Simulation summary

formula & space group & system & functional & result \\
\hline
Fe$_3$Pd$_{13}$ & Amm2 & Ag atom occupying a Pd lattice site (site 3 of 7), 1 in 26 & PBEsol & density of electronic states g(E) within roughly 0.4 eV on either side of the Fermi level 0.944 states/eV per atom; spin polarization around the Fermi energy -35.74 %; maximum local spin moment 3.317 μ_B \\
LaTa$_4$O$_{12}$ & Im$\bar{3}$m & - & PBEsol & density of electronic states g(E) within roughly 0.4 eV on either side of the Fermi level 0.388 states/eV per atom \\